Within DFT (r2SCAN), Na₂RuOsO₆ in P2₁/c, no. 14 is found to have a heat of formation of -1.4 eV per atom.
ReO3-type FeF₃ in Pm3̄m, no. 221 was studied in r2SCAN+U, where its heat of formation equals -2.6 eV per atom. Experimentally, FeF3 (R-3c) has a formation enthalpy of -1042 kJ/mol (298 K).
Within r2SCAN+rVV10, PbICl in P4/nmm, no. 129 is found to have a bulk modulus B of 36 GPa.
Within DFT (PBE), Lu₃Rh₂In₄ in P6̄, no. 174 is found to have a magnetic moment per atom of 0.0 Bohr magnetons per atom.
Within DFT (r2SCAN), full-Heusler Co₂TiSn is found to have a density of 8.50 g/cm³, an energy relative to the most stable decomposition products of -68 meV atom⁻¹, a cohesive energy per atom of 4.72 eV per atom and a Fermi-level density of states of 0.21 per eV per atom. Experimentally, it has a density of 8.49 g/cm³ (AlCu2Mn type, X-ray density).
Within DFT (r2SCAN), YCu₃Al₄O₁₂ in Im3̄, no. 204 is found to have a modulus of elasticity in shear of 153 GPa and an E of 377 GPa.
Co₂F₃ in R3̄c, no. 167 (element: Co) was studied in r2SCAN+U+V, where its mean Hubbard parameter U from r2SCAN linear-response calculations equals 4.72 eV and its average intersite interaction V with the ligands from r2SCAN linear-response theory equals 0.02 eV.
Cs₂Te₅ in Cmcm, no. 63 was studied in r2SCAN+rVV10, where its density equals 5.14 g/cm³, its energy relative to the most stable decomposition products equals -16 meV atom⁻¹ and its cohesive energy per atom equals 2.70 eV per atom.
Within a study of an altermagnet's splitting in HSE06 (with r2SCAN's k-mesh correction), AuCrS2 in P63/mmc (remark: from a coarse k-mesh) is found to have an average altermagnetic spin splitting (HSE06) of 0.026 eV.
MgTi₃Ni₂B₄ in Pmmm, no. 47 was studied in DFT (r2SCAN), where its heat of formation equals -0.8 eV per atom.
Within DFT (PBE), Cu2CoSnS4 in I-42m is found to have a density of 4.57 g/cm³, an energy relative to the most stable decomposition products of 60 meV atom⁻¹, a cohesive energy per atom of 3.76 eV per atom and a Fermi-level density of states of 0.13 per eV per atom. In the lab, Cu2CoSnS4 (I-42m) shows a density of 4.56 g/cm³ (tetragonal, calculated from lattice parameters, X-ray).
Within r2SCAN+rVV10, As3S6I in P-1 is found to have a V/N of 28 Å^3/atom.